BaAu2InSn(100) slab (I-4m2, No. 119), t_film = 6.9 Å by TM (remark: doubtful: it includes the strain energy of another functional's geometry) => surface energy 0.87 J/m²